First-principles data

Formula  Symmetry  System  Functional  Photodetector bandwidth [GHz]  Quantum efficiency η at λ = 980 nm [%]  Efficiency-bandwidth product [GHz]  Photodiode saturation current density [A/cm²]
rhodium iridium selenide RhIrSe3  R3c, No. 161  wavelength: 980, thickness: 1500, diameter: 20, bias: 2, gap: HSE06, bands: hse06  a photodiode's simulation (drift-diffusion, with HSE06's gap and carriers and r2SCAN+rVV10's spectrum)  18.99  100  18.99  1944.8